gas-phase RuI(CO)<sub>3</sub>⁺ production via e⁻ + RuI(CO)<sub>4</sub> → RuI(CO)<sub>3</sub>⁺ + CO + 2e⁻ by B2GP-PLYP-D3(BJ)//ωB97X-D3(BJ) (remark: not checked against measurements) → 0 K thermochemical limit for the reaction 9.10 eV
gas-phase dissociative electron attachment e⁻ + GeMe3I → GeMe2I⁻ + CH3 by ωB97M-V//ωB97X-D3(BJ) (remark: not checked against measurements) → 0 K thermochemical limit for the reaction 1.08 eV